Computed values

Cu2ZnSnSeTe3 (space group Cm, No. 8), (010) surface plane, slab thickness = 4.2 Å
functional: r2SCAN
surface energy σ: 0.40 J/m2